| Crystal | Symmetry | Case | Method | Result |
|---|---|---|---|---|
| Fe14Ca4O25 (0001) | R32 | - | r2SCAN+U | surface energy 0.94 J/m² |
| B13C3N12 | P-3m1 | - | DFT (r2SCAN) | volume 9.4 Å³ per atom |
| Pd5B2 | C2/c | (100) surface | RPBE | adsorption energy of O by RPBE -0.31 eV; adsorption energy of CO by RPBE -1.06 eV; adsorption energy of O less that of CO by RPBE 0.75 eV |
| SrNa2TeI2 (001) | I4/mmm | against: InP | r2SCAN+rVV10 | semilocal ionisation energy 4.90 eV; semilocal electron affinity 2.12 eV |